formula	symmetry	case	theory	remark	⁹¹Zr dipolar hyperfine term T (A∥ = a_iso + 2T) [MHz]
HfZrO4	Pc, monoclinic	substitutional C on the O site adjacent to substitutional La on the Hf site, polar orthorhombic phase, Hf and Zr in alternate (001) planes, charge 0, spin 1/2, on the O site with 2 Hf and 2 Zr at a mean 2.19 Å, about C1 symmetry, nucleus: Zr with 6 O at 2.05 to 2.18 Å and 1 C at 2.59 Å, 2.59 Å from the atom with the most spin	PBEsol on HSE06 geometries	this charge is never the stable one; the isotropic part lacks core polarization	-8.51
monoclinic ZrO2	P2_1/c, monoclinic	substitutional C on the O site adjacent to substitutional F on the O site, charge 0, spin 1/2, on the O site with 4 Zr at a mean 2.21 Å and the O site with 3 Zr at a mean 2.09 Å, about C1 symmetry, nucleus: Zr with 5 O at 2.03 to 2.30 Å, 1 C at 2.20 Å and 1 F at 2.35 Å, 2.2 Å from the atom with the most spin	DFT-HSE06	this charge is never the stable one; the isotropic part lacks core polarization	-5.97